With Boltzmann equation in the hybrid HSE06, we obtain for V₄O₇F₅ (P1) (remark: without scattering by spins) a ratio of κL along the most conductive direction to that along the least conductive at 300 K (Boltzmann transport, HSE06) of 1.45, a HSE06-BTE phonon thermal conductivity at 300 K, minimised over all directions of 2.19 W/(m K) and a directionally averaged HSE06 κL at 300 K of 2.76 W/(m K).
With Boltzmann equation in the hybrid HSE06, we obtain for Mg2ZnS3 (Cc) a ratio of κL along the most conductive direction to that along the least conductive at 300 K (Boltzmann transport, HSE06) of 1.20, a HSE06-BTE phonon thermal conductivity at 300 K, minimised over all directions of 11.61 W/(m K), a mean relative phonon linewidth at 300 K (BTE, HSE06) of 0.86 %, an orientationally averaged κph at T = 300 K from the BTE with HSE06 force constants of 12.80 W/(m K) and an orientation-averaged phonon thermal conductivity at 300 K for a crystallite size of 20 nm, calculated with the HSE06 hybrid functional of 3.38 W/(m K).
With Boltzmann equation in the hybrid HSE06, we obtain for Mg5ZnO6 (C2/m) a ratio of κL along the most conductive direction to that along the least conductive at 300 K (Boltzmann transport, HSE06) of 1.11, a HSE06-BTE phonon thermal conductivity at 300 K, minimised over all directions of 16.62 W/(m K), a HSE06 average phonon linewidth-to-frequency ratio at 300 K of 1.3 % and an orientationally averaged κph at T = 300 K from the BTE with HSE06 force constants of 17.38 W/(m K).
With Boltzmann equation in the hybrid HSE06, we obtain for cadmium selenide (CdSe) (P6₃mc) a ratio of κL along the most conductive direction to that along the least conductive at 300 K (Boltzmann transport, HSE06) of 1.20, a HSE06-BTE phonon thermal conductivity at 300 K, minimised over all directions of 6.37 W/(m K), a HSE06 average phonon linewidth-to-frequency ratio at 300 K of 2.8 % and an orientationally averaged κph at T = 300 K from the BTE with HSE06 force constants of 7.20 W/(m K). In experiments on CdSe (hexagonal, P63mc), the thermal conductivity is 0.09 W/(cm K).
Calculations on CuSr₂TeO₆ (I4/m) with Boltzmann equation in the hybrid HSE06 (remark: without scattering by spins) yield a ratio of κL along the most conductive direction to that along the least conductive at 300 K (Boltzmann transport, HSE06) of 1.28, a HSE06-BTE phonon thermal conductivity at 300 K, minimised over all directions of 1.76 W/(m K) and a directionally averaged HSE06 κL at 300 K of 2.08 W/(m K).
Calculations on Sr2CuF6 (Cmce) with Boltzmann equation in the hybrid HSE06 (remark: without scattering by spins) yield a ratio of κL along the most conductive direction to that along the least conductive at 300 K (Boltzmann transport, HSE06) of 1.10, a HSE06-BTE phonon thermal conductivity at 300 K, minimised over all directions of 2.43 W/(m K) and a directionally averaged HSE06 κL at 300 K of 2.54 W/(m K).
With Boltzmann equation in the hybrid HSE06, we obtain for nickel palladium fluoride (NiPdF₆) (R-3) (remark: without scattering by spins) a ratio of κL along the most conductive direction to that along the least conductive at 300 K (Boltzmann transport, HSE06) of 1.39, a HSE06-BTE phonon thermal conductivity at 300 K, minimised over all directions of 9.19 W/(m K), an orientationally averaged κph at T = 300 K from the BTE with HSE06 force constants of 10.38 W/(m K) and an orientation-averaged phonon thermal conductivity at 300 K for a crystallite size of 20 nm, calculated with the HSE06 hybrid functional of 4.06 W/(m K).
With Boltzmann equation in the hybrid HSE06, we obtain for MgMn₂P₂O₈F₂ (P-1) (remark: without scattering by spins) a ratio of κL along the most conductive direction to that along the least conductive at 300 K (Boltzmann transport, HSE06) of 2.52, a HSE06-BTE phonon thermal conductivity at 300 K, minimised over all directions of 3.82 W/(m K) and a directionally averaged HSE06 κL at 300 K of 6.73 W/(m K).
With Boltzmann equation in the hybrid HSE06, we obtain for manganese gallium oxide (MnGa₂O₄) (Imma) (remark: without scattering by spins) a ratio of κL along the most conductive direction to that along the least conductive at 300 K (Boltzmann transport, HSE06) of 1.12, a HSE06-BTE phonon thermal conductivity at 300 K, minimised over all directions of 15.26 W/(m K) and a directionally averaged HSE06 κL at 300 K of 16.26 W/(m K).
Calculations on CuNbO3F (P-1) with Boltzmann equation in the hybrid HSE06 (remark: without scattering by spins) yield a ratio of κL along the most conductive direction to that along the least conductive at 300 K (Boltzmann transport, HSE06) of 2.39, a HSE06-BTE phonon thermal conductivity at 300 K, minimised over all directions of 4.00 W/(m K) and an orientationally averaged κph at T = 300 K from the BTE with HSE06 force constants of 7.50 W/(m K).
With Boltzmann equation in the hybrid HSE06, we obtain for chromium uranium oxide (Cr₂UO₆) (P-31m) (remark: without scattering by spins) a ratio of κL along the most conductive direction to that along the least conductive at 300 K (Boltzmann transport, HSE06) of 1.09, a HSE06-BTE phonon thermal conductivity at 300 K, minimised over all directions of 23.81 W/(m K) and a directionally averaged HSE06 κL at 300 K of 24.49 W/(m K).
With Boltzmann equation in the hybrid HSE06, we obtain for double perovskite Ba2MnMoO6 (Fm-3m) (remark: without scattering by spins) a ratio of κL along the most conductive direction to that along the least conductive at 300 K (Boltzmann transport, HSE06) of 1.00, a HSE06-BTE phonon thermal conductivity at 300 K, minimised over all directions of 3.22 W/(m K) and a directionally averaged HSE06 κL at 300 K of 3.22 W/(m K).
With Boltzmann equation in the hybrid HSE06, we obtain for stannite Cu2ZnGeS4 (I-42m) a ratio of κL along the most conductive direction to that along the least conductive at 300 K (Boltzmann transport, HSE06) of 1.13, a HSE06-BTE phonon thermal conductivity at 300 K, minimised over all directions of 7.38 W/(m K), a HSE06 average phonon linewidth-to-frequency ratio at 300 K of 2.9 % and an orientationally averaged κph at T = 300 K from the BTE with HSE06 force constants of 8.02 W/(m K).
Calculations on MnSb₂O₄ (P4₂/mbc) with Boltzmann equation in the hybrid HSE06 (remark: without scattering by spins) yield a ratio of κL along the most conductive direction to that along the least conductive at 300 K (Boltzmann transport, HSE06) of 1.64, a HSE06-BTE phonon thermal conductivity at 300 K, minimised over all directions of 1.95 W/(m K) and a directionally averaged HSE06 κL at 300 K of 2.4 W/(m K).
Calculations on NiZn₂SeO₆ (C2/c) with Boltzmann equation in the hybrid HSE06 (remark: without scattering by spins) yield a ratio of κL along the most conductive direction to that along the least conductive at 300 K (Boltzmann transport, HSE06) of 1.40, a HSE06-BTE phonon thermal conductivity at 300 K, minimised over all directions of 10.34 W/(m K) and a directionally averaged HSE06 κL at 300 K of 12.75 W/(m K).
With Boltzmann equation in the hybrid HSE06, we obtain for magnesium cobalt niobium oxide (Mg₂CoNb₂O₈) (C2/c) (remark: without scattering by spins) a ratio of κL along the most conductive direction to that along the least conductive at 300 K (Boltzmann transport, HSE06) of 1.46, a HSE06-BTE phonon thermal conductivity at 300 K, minimised over all directions of 3.94 W/(m K), an orientationally averaged κph at T = 300 K from the BTE with HSE06 force constants of 4.66 W/(m K) and an orientation-averaged phonon thermal conductivity at 300 K for a crystallite size of 50 nm, calculated with the HSE06 hybrid functional of 3.1 W/(m K).